Simulation summary

Formula	Case	Method	Remark	Result
clean Ta(110)	surface Ta atom (bonded to 10 Ta, and to 2 F of the adsorbate; 0.1 Å above the adsorbate-free surface's top heavy atom; one of 3 alike) beside reacted SF6 (split into FS (on Ta) and 5 × F (on Ta)), adsorbed at a surface density of 0.81 × 10¹⁴ per cm²	RPBE ΔSCF on r2SCAN+rVV10 geometries	its lab check passed, but had no case like this; other products may be lower	Ta 4f7/2 BE (vs. E<sub>F</sub>, one-point calibration to experiment) 22.34 eV; binding energy offset of the tantalum 4f7/2 photoemission peak from the substrate's own peak 0.77 eV
bare cubic TaN(100), distorted	surface Ta atom (bonded to 5 N, and to C of the adsorbate; 0.6 Å below the adsorbate-free surface's top heavy atom) beside intact adsorbed AlMe2Cl, coverage 0.65 per nm²	r2SCAN ΔSCF on r2SCAN+rVV10 geometries	its lab check passed, but had no case like this; the thin slab distorts; the surface is metastable, as it has a lower form; the slab is probably too thin, so it may be 0.4 eV off; its calibration, in a metal, may not carry over	Ta 4f7/2 BE (vs. E<sub>F</sub>, one-point calibration to experiment) 23.88 eV
amorphous Ta2O5 with 4.7 OH per nm²	Ta atom (in C6H19N3OTa; bonded to 3 N and O, and to 2 O of the surface) of the adsorbed product of the step O-Ta(NMe2)4* + H2O → O-Ta(NMe2)3(OH)* + HNMe2 (earlier: Ta(NMe2)5 binds at O-H and loses NMe2 as HNMe2), coverage 0.79 per nm²	r2SCAN ΔSCF on r2SCAN+rVV10 geometries	its lab check passed, but had no case like this; one small patch, and a learned potential made the glass; the surface is metastable, as it has a lower form; its calibration, in a metal, may not carry over; the product may have lower forms; less sure for a transition metal in a compound	binding energy E<sub>b</sub> of the tantalum 4f7/2 level with respect to the vacuum level of the surface without adsorbates (calibrated to one measured line) 29.82 eV